DFT results

HfNbW2O8 (No. 12) was studied in DFT-LDA, where its N(E) within ~0.4 eV of EF equals 0.536 states/eV per atom.
Ti3NbSi8 (No. 8) was studied in DFT (PBEsol), where its ρ_calc equals 4.511 g cm⁻³, its nearest-neighbor distance averaged over all atoms equals 2.492 Å, its cell parameter a equals 7.042 Å, its b equals 7.164 Å, its unit-cell parameter c equals 6.956 Å and its β angle of the conventional unit cell equals 104.6 deg.
GeSi9 (I-4m2) was studied in PET-OMAD-S (machine-learned potential), where its volume per atom equals 20.3 Å³/atom.
Within PET-OMat-S (machine-learned potential), Pd3Ni3GeSi2 (P-6) (+0.8% biaxial strain in the (0001) plane) is found to have a strain energy per atom of 0.817 meV/atom and an average of the two in-plane principal stresses (tension taken as positive) of 1.216 GPa.
Within DFT-LDA, In4Se3S (P3m1) (+1% biaxial strain in the (0001) plane) is found to have a volume per atom of 27.7 Å³/atom.
Within DFT (PBEsol), Al2AsSb (No. 123) is found to have a softest optical mode frequency at q = 0 (negative if unstable) of -50.08 cm^-1.
TiTaSe4 (Cmmm) was studied in RPBE, where its N(E) within ~0.2 eV of EF equals 0.519 states/eV per atom.
W2MoS9 (No. 164) was studied in DFT (PBEsol), where its N(E) within ~0.4 eV of EF equals 0.633 states/eV per atom.